the loss of one I atom from adsorbed Al(CH3)I to the Al/Sc-terminated Al3Sc(111) surface, leaving Al(CH3)* and I* was studied in r2SCAN+rVV10//rev-vdW-DF2 (remark: the same calculation in rev-vdW-DF2 missed its lab check), where its activation energy (E_a) relative to the adsorbed reactant state equals 0.05 eV.

Within ωB97M-V/SMD//B3LYP-D4 with no outer waters, the aqueous conversion of [Ce(C2H5NO2)(OH)(H2O)5]³⁺ (distorted dodecahedral, singlet, ligand bound by 2 carboxyl O, protonated at amine N) to [Ce(C2H5NO2)(OH)(H2O)6]³⁺ (dodecahedral, singlet, ligand bound by 1 carboxyl O, protonated at amine N) (balanced by liquid water; ligand, in any protonation state: glycinate) (remark: not checked against measurements) is found to have a ΔG° at 25 °C of 9.9 kJ mol⁻¹.

Within HSE06 on r2SCAN geometries, Cu interstitial in a-Na2Si2O5 (charge state +1, E_F at midgap, averaged over the lowest-energy site of each cell) (remark: not checked against measurements; a learned potential made the glass) is found to have a solution energy relative to a free copper atom of -2.58 eV.

The band of the Si-O stretch of OH bonded to Si (mixed with the motion of the slab's own bonds; the higher in wavenumber of 2 such; one mode per cell) at the reacting site before the step O-H* + SiMe3Cl → O-SiMe2Cl* + CH4 on amorphous SiO2 slab bearing 4.1 OH per square nanometer of surface (supercell cross-section 1.5 nm²) was studied in GGA-PBEsol (remark: such values missed their lab check in r2SCAN+rVV10; one small patch, and a learned potential made the glass), where its harmonic frequency equals 944 cm⁻¹.

Within ωB97M-V//PBE0-D3(BJ), the gas-phase reaction ZrCp(NMe2)3 → Zr(NMe2)3 + Cp (remark: not checked against measurements) is found to have a bond dissociation enthalpy (BDE) at 298 K of 412.0 kJ mol⁻¹, a reaction Gibbs free energy at 298 K and 1 bar of 351 kJ mol⁻¹, a reaction Gibbs free energy at 500 K and 1 bar of 309 kJ mol⁻¹ and a reaction Gibbs free energy at 700 K and 1 bar of 269 kJ mol⁻¹.

A Ga atom (bonded to 4 O at 1.85 to 1.89 Å) in amorphous Ga2O3 (defect-free, quenched sample 3) was studied in r2SCAN meta-GGA (remark: such values missed their lab check; a learned potential made the glass), where its ⁷¹Ga C_Q equals 2.2 MHz and its EFG tensor asymmetry equals 0.65.

gaseous AuO⁻ (singlet, anion of: gold monoxide) was studied in B2GP-PLYP-D3(BJ)//ωB97X-D3(BJ), where its singlet–triplet splitting ΔE_ST (triplet minus singlet, no ZPE) equals 0.67 eV.

Within ωB97M-V//ωB97X-D3(BJ), the gas-phase ion-pair formation e⁻ + SiMe3(NiPr2) → SiMe3⁻ + NiPr2⁺ (rearranged) + e⁻ (remark: not checked against measurements) is found to have a minimum energy thermochemically required for the reaction at 0 K of 8.20 eV.

Within LAK on r2SCAN geometries, an H atom (neighbours Zn at 1.62 Å (which has 3 O), Zn at 1.69 Å (3 O); nearest O at 2.75 and 2.84 Å) at an O vacancy holding one H (charge 0; as H on metal; the missing O was bonded to 1 In and 2 Zn; nearest metals Zn at 1.3 Å, Zn at 2.1 Å, In at 2.1 Å, Ga at 3.1 Å and Zn at 3.7 Å) in InGaZnO4 (amorphous, low density, 5.53 g/cm³) (remark: not checked against measurements; a learned potential made the glass; it may ionize in a larger cell; this form is never the stable one in HSE06) is found to have an isotropic part of the ¹H hyperfine tensor of 102 MHz, a ¹H HFCC (smallest-magnitude principal component) of 100 MHz, a principal value of A(¹H) with the second-largest magnitude of 100 MHz and an A_max(¹H) (hyperfine principal value of largest magnitude) of 107 MHz.

rock-salt MgO with 6 Be for Mg in 16 formula units (lowest arrangement found, stress-free, space group P1, pseudocubic axes a ≤ b ≤ c) was studied in GGA-PBEsol (remark: not checked against measurements; the rock-salt cell is probably only metastable; the rock-salt cell is far from its ideal form), where its unit cell parameter a equals 4.194 angstrom, its lattice parameter b equals 4.200 angstrom, its lattice constant c equals 4.395 angstrom, its volume per f.u. equals 19.18 Å³ and its largest deviation of α, β or γ from 90° equals 7.7 degrees.

Within LC-ωPBE-D3(BJ)/SMD//B3LYP-D4, the aqueous cleavage of the Si-O bond of Si(OSiH3)2(CH3)-OSiH3 (a cluster model of a low-k organosilicate) by H3PO4 with H3O⁺ (3 further explicit waters, etchant at 1 mol/L, its parts already together, direct path with no adduct) (remark: this method missed its lab check) is found to have an overall free-energy barrier ΔG‡ (25 °C, largest climb from the reactants or any earlier minimum) of 64.2 kJ mol⁻¹ and a base-10 logarithm of the per-bond Eyring rate in s⁻¹ at 25 °C and a pre-associated etchant concentration of 1 mol L⁻¹ of 1.5.

Within HSE06 (relaxed in HSE06), oxygen vacancy in amorphous In–Ga–Zn–O (In:Ga:Zn = 3:2:1) (realization no. 1 of the 174-atom cell, electron chemical potential at the CBM, atomic reference ½O2) (remark: a learned potential made the glass; not checked against measurements) is found to have an E_f + E_m (lowest formation energy, long-range migration barrier), q = +2 of 3.67 eV.

*CH3CH2CH2C → *CH3CH2CHC + *H over W(110) was studied in rev-vdW-DF2, where its C-H separation at the saddle point for the dissociating bond equals 1.56 angstrom, its imaginary frequency of the transition state (magnitude, rigid slab) equals 891 cm⁻¹, its Bader charge on the adsorbate in the transition state (net) equals -1.10 e and its ΔZPE‡ (forward) equals -0.14 eV.

gaseous GeMe2(OH)2 (name: dihydroxydimethylgermane) was studied in ωB97M-V//ωB97X-D3(BJ), where its change in cation energy upon geometry optimization from the neutral structure equals -0.85 eV.

The reaction Si-C + H2O → Si-OH + H-C of one molecule with one Si-C bond in non-crystalline SiCN hydrogenated to 21 at.% H (cell formula Si46N32C26H28) (reaction at the bond whose TS lies lowest of those examined) was studied in r2SCAN on r2SCAN+rVV10 geometries (remark: barely checked against measurements; the glass is a bond-switching model; this glass's gap and easiest reactions may be those of defects; probably about 0.2 eV too low, to judge by coupled cluster on molecules), where its activation energy relative to the molecule's lowest-energy state next to the bond equals 0.66 eV.

Within RPBE//rev-vdW-DF2, the reaction CoCl2* + Si* → CoCl* + SiCl* on Co/Si-terminated CoSi(100) (remark: this method puts whole depositions too far uphill) is found to have a reaction energy with each species adsorbed separately of 0.32 eV.